{"compound": "beta-FeB", "space_group": "No. 62", "measured": "saturation moment per atom 0.56 μB (FeB type, bulk magnetic measurements)", "method": "v2-sregTM", "magnetization M [μB per atom]": 0.6}
{"compound": "KAgZn₂F₆", "space_group": "No. 123", "method": "PET-MAD-S 1.6 (machine-learned potential)", "mean atomic volume [A^3/atom]": 13}
{"compound": "Cd₂GeSiN₄", "space_group": "No. 121", "system": "ε_biax = +3% in the (001) plane", "method": "PET-OMAD-S (machine-learned potential)", "strain energy [meV/atom]": 16.13, "mean in-plane stress σ∥ (positive = tensile) [GPa]": 6.719}
{"compound": "Cu₂HgGeSeTe₃", "space_group": "No. 8", "system": "under biaxial strain of +2.4% in the (001) plane, other dimensions fixed", "method": "HSE", "remark": "doubtful", "calculated band gap [eV]": 0.2}
{"compound": "NpFe₂Si₂", "space_group": "No. 139", "system": "ε_biax = +1.5% in the (001) plane", "method": "GGA-PBEsol", "calculated band gap [eV]": 0.0}
{"compound": "Cu₂GeSn₃O₆", "space_group": "No. 8", "method": "MACE-MPA-0 (machine-learned potential)", "lowest optical phonon frequency at Γ (imaginary shown as negative) [cm^-1]": 63.12}
{"compound": "Si₃GeC₆", "space_group": "No. 8", "system": "uniaxial strain ∥ [100]: +2.4%", "method": "SevenNet-0 (machine-learned potential)", "mean atomic volume [A^3/atom]": 10}
{"compound": "In₃S₄", "space_group": "No. 12", "method": "r²SCAN", "ρ_calc [g/cc]": 4.919, "mean nearest-neighbour distance [Å]": 2.633, "a-axis lattice constant [Å]": 12.81, "b [Å]": 3.827, "c lattice constant [Å]": 6.607, "conventional unit-cell parameter β [degrees]": 99.93}
{"compound": "Cd₂SnSeTe₂", "space_group": "No. 71", "system": "in the Pb₂SnSeTe₂ lattice", "method": "HSE", "calculated band gap [eV]": 0.0}
{"compound": "TiMoNbO₆", "space_group": "No. 163", "method": "r²SCAN", "remark": "not the ground state", "electron band mass [m_0]": 0.70}
{"compound": "orthorhombic-I ZrO₂", "system": "[010]–[001] shear strain: +3%", "method": "GGA-PBEsol", "electron band mass [m_0]": 1.34}
{"compound": "Sn₃GeO₈", "space_group": "No. 71", "system": "ε_biax = -0.8% in the (001) plane", "method": "rigid-ion Morse (force field)", "mean atomic volume [A^3/atom]": 11}
{"compound": "Ta₂MnRu₃", "space_group": "No. 123", "method": "PET-OMat-S (machine-learned potential)", "stiffness matrix element C44 [GPa]": 88.82, "Poisson's ratio (Hill)": 0.320, "aggregate compressional wave velocity VP [km s⁻¹]": 5.072, "polycrystalline transverse sound velocity [km s⁻¹]": 2.612, "Debye temperature ΘD from the average sound velocity [K]": 349.9}
{"compound": "Pt₂Ni₂AgRu₃", "space_group": "No. 107", "system": "in the Pt₂Ni₂CuRu₃ lattice", "method": "r²SCAN", "calculated band gap [eV]": 0.0}
{"compound": "Sc2As2Se3Te3", "space_group": "Pm", "system": "at 4 GPa", "method": "HSE", "calculated band gap [eV]": 0.4}
{"compound": "Cr₅NiS₈", "space_group": "No. 10", "method": "r²SCAN", "density of states within about 0.4 eV of the Fermi energy [states/eV per atom]": 0.304, "spin polarisation in the vicinity of the Fermi level [%]": -5.62, "max. atomic spin moment ms [μ_B]": 3.371}
{"compound": "tungsten bronze K₂LaNb₅O₁₅", "method": "r²SCAN", "electron band mass [m_0]": 0.83}
{"compound": "Ni₅In₃", "space_group": "No. 65", "method": "GGA-PBEsol", "remark": "without LO-TO splitting", "ω_max(Γ) [cm^-1]": 241}
{"compound": "Pb₃TaTi₂O₉", "space_group": "No. 164", "method": "SCAN", "remark": "doubtful: it includes the strain energy of another functional's geometry", "formation enthalpy [eV/atom]": -2.5}
{"compound": "V2Sn", "space_group": "I4/mmm", "method": "BLYP", "density of states within about 0.2 eV of the Fermi energy [states/eV per atom]": 0.696, "mean carrier speed at the Fermi energy [10⁵ m/s]": 3.098}
{"compound": "cinnabar-type HgSe", "measured": "HgSe (zinc blende, F-43m): electron mass 0.03 m_e", "method": "r²SCAN+rVV10", "electron band mass [m_0]": 0.62}
{"compound": "MoB4", "space_group": "Immm", "method": "PET-OMat-S (machine-learned potential)", "bulk elastic modulus [GPa]": 248}
{"compound": "O1-NiO2", "space_group": "P-3m1", "system": "-3% uniaxial strain along [0001]", "method": "rVV10", "remark": "doubtful: it relaxed to a cell whose proportions differ from the given one's by over 8%", "harmonic average of the effective mass of holes over crystal directions [m_0]": 3.067, "strain energy [meV/atom]": 1.505, "uniaxial stress (+ tensile, − compressive) [GPa]": -1.719}
{"compound": "B3 TiN", "method": "WC", "density of states within about 0.4 eV of the Fermi energy [states/eV per atom]": 0.469}
{"compound": "LiN₃", "space_group": "No. 166", "measured": "LiN3 (C2/m): formation enthalpy 10.8 kJ/mol, or 0.028 eV/atom (298 K)", "method": "RPA@r²SCAN", "remark": "doubtful: it includes the strain energy of another functional's geometry", "formation enthalpy [eV/atom]": 0.0}
{"compound": "GaAlBSb₃", "space_group": "No. 8", "method": "r²SCAN", "polycrystalline transverse sound velocity [km s⁻¹]": 2.892, "Debye temperature ΘD from the average sound velocity [K]": 325.2}
{"compound": "LaLuP2", "space_group": "R-3m", "method": "MACE-MPA-0 (machine-learned potential)", "lowest optical phonon frequency at Γ (imaginary shown as negative) [cm^-1]": 97.42}
{"compound": "HfRh₃B", "space_group": "No. 221", "method": "r²SCAN", "mean atomic volume [A^3/atom]": 14}
{"compound": "C₄H₈N₂S₂", "space_group": "No. 15", "system": "at 4 GPa", "method": "rVV10", "electron band mass [m_0]": 1.19}
{"compound": "Sc₄PAsBi₂", "space_group": "No. 10", "method": "GGA-PBEsol", "calculated band gap [eV]": 0.0}
{"compound": "Mo₂CoPtAl₈", "space_group": "No. 146", "system": "ε_biax = -4.5% in the (101̄0) plane", "method": "r²SCAN", "density of states within about 0.4 eV of the Fermi energy [states/eV per atom]": 0.336, "strain energy [meV/atom]": 58.20, "mean in-plane stress σ∥ (positive = tensile) [GPa]": -13.92}
{"compound": "CrHfPt₆", "space_group": "No. 123", "method": "PET-OMat-S (machine-learned potential)", "mean atomic volume [A^3/atom]": 16}